Calculated properties

Formula  System  Theory  Remark  Result
a free-standing (0001) film of 7 cation layers cut from wurtzite (P63mc) AlN  2×2 cell, with 3 × (OH⁻ added on the positive face and H⁺ added on the negative face), doped with 1 Y for Al per 33 Å² cell, dopants in the middle layers  r2SCAN+rVV10  not checked against measurements  avg. effective CN of Y 4.0; average Y–ligand distance in the first coordination shell 2.134 Å; average Bader charge of Y 1.92 e; mean Δ(bond vector) far from dopants 0.02 Å
a free-standing (111) film of 6 cation layers cut from polar orthorhombic (Pca21) HfO2  polar axis c, 1×2 cell, with 2 × (OH⁻ added on the positive face and H⁺ added on the negative face), doped with 2 Y for Hf and 1 O vacancy per 90 Å² cell, dopants in the outermost cation layer at the polarization's negative face  r2SCAN+rVV10  not checked against measurements  avg. effective CN of Y 6.65; average Y–ligand distance in the first coordination shell 2.321 Å; average Bader charge of Y 2.27 e; minimum Y–Y separation 6.24 Å; minimum distance between Y and the oxygen vacancy 4.25 Å; mean Δ(bond vector) far from dopants 0.00 Å